## β-Y2Si2O7
derived from first-order quasi-harmonic phonons in HSE06 (with r2SCAN's k-mesh correction) results
abs(mean α_L(300–1000 K) − 5 × 10⁻⁶/K) by HSE06: 1.7 ppm/°C